orthorhombic Hf2OS2Se (No. 25) / r²SCAN+rVV10 / atomic volume 21 Å³/atom
tetragonal Bi2K2Pt (No. 127) / r²SCAN+rVV10 / atomic volume 31 Å³/atom